Computed values

At the RPBE level, a Si dangling bond (backed by two Si and one O) near the interface of Al2O3 on Si(001) (0.6 Å into the Si from interface 2, the lower (001) face of Si against Al2O3, total charge 0, reaction: Si• + HF → Si-F + H) (remark: one path at one site in one model; the released atom ends up bonded, not free; an end point may not be fully relaxed; more than one step, with one saddle converged; not checked against measurements) shows an energy of the transition state relative to the neutral dangling bond alone and HF in the gas of 1.22 eV.